Calculated properties

Formula	Symmetry	Theory	Mean free path of electrons at 300 K [nm]
KCeNi2P2	P-3m1	phonons alone in PBEsol, at 300 K	13.3